[r2SCAN+U shifted to the HSE06 gap] Zr2CrNaF11 (space group No. 12): n∞ = 1.49, electronic dielectric constant = 2.21, refractive index at a wavelength of 589 nm = 1.50, birefringence Δn at long wavelengths = 0.035, refractive-index anisotropy at 589 nm = 0.038, Abbe number = 54
[r2SCAN shifted to the HSE06 gap + SOC] K3NpO4(OH)2·2H2O (space group No. 14): n∞ = 1.68, electronic dielectric constant = 2.83, refractive index at a wavelength of 589 nm = 1.71, birefringence Δn at long wavelengths = 0.145, refractive-index anisotropy at 589 nm = 0.161, Abbe number = 32
[r2SCAN+rVV10 shifted to the HSE06 gap] Rb2GaAlS4 (space group Fddd): n∞ = 1.94, electronic dielectric constant = 3.76, refractive index at a wavelength of 589 nm = 1.99, birefringence Δn at long wavelengths = 0.091, refractive-index anisotropy at 589 nm = 0.100, Abbe number = 25
[r2SCAN+rVV10 shifted to the HSE06 gap] C10H4F2O2S (space group Pnma): n∞ = 1.83, electronic dielectric constant = 3.33, refractive index at a wavelength of 589 nm = 1.88, birefringence Δn at long wavelengths = 0.372, refractive-index anisotropy at 589 nm = 0.422, Abbe number = 20
[r2SCAN shifted to the HSE06 gap + SOC] UTlKO4 (space group No. 107): n∞ = 2.02, electronic dielectric constant = 4.10, refractive index at a wavelength of 589 nm = 2.08, birefringence Δn at long wavelengths = 0.044, refractive-index anisotropy at 589 nm = 0.031, Abbe number = 23
[r2SCAN+rVV10 shifted to the HSE06 gap] Zr3SeCl7 (space group No. 156): n∞ = 2.34, electronic dielectric constant = 5.48, refractive index at a wavelength of 589 nm = 2.33, birefringence Δn at long wavelengths = 0.420, refractive-index anisotropy at 589 nm = 0.278, direct absorption onset at α = 1 μm⁻¹ = 1.37 eV
[r2SCAN+U shifted to the HSE06 gap] FeNaKO3 (space group No. 15): n∞ = 2.01, electronic dielectric constant = 4.04, refractive index at a wavelength of 589 nm = 2.18, birefringence Δn at long wavelengths = 0.407, refractive-index anisotropy at 589 nm = 0.551, direct absorption onset at α = 1 μm⁻¹ = 2.48 eV
[r2SCAN shifted to the HSE06 gap] NaAlF4 (space group P21/c): n∞ = 1.35, electronic dielectric constant = 1.82, refractive index at a wavelength of 589 nm = 1.35, birefringence Δn at long wavelengths = 0.007, refractive-index anisotropy at 589 nm = 0.007, Abbe number = 140